First-principles data

Formula  Case  Theory  Minimum W-Ir distance [Å]  Bader charge of the W solute [e]  Grain boundary expansion relative to the clean boundary, measured along the boundary normal [Å]
W at the Σ9 (221)[1-10] symmetric tilt grain boundary in fcc Ir  substituting for Ir, 1.13 solute atoms per nm²  r²SCAN  2.64  1.40  0.00